First-principles data

Mn$_2$Ge (P6$_3$/mmc) by HISS -> magnetization M 2.96 μ_B/atom